Simulation summary

## GaSc₃O₆ in R3̄, No. 148, cadmium substitutional on scandium, substitution level 1/12
DFT-HSE06 results
ΔE_sub: 9.0 eV

## Al₂Ir₂Fe₂TiZr in P4̄m2, No. 115, ruthenium substitutional on iron, substitution level 1/8
DFT-PBEsol results
ΔE_sub: -0.6 eV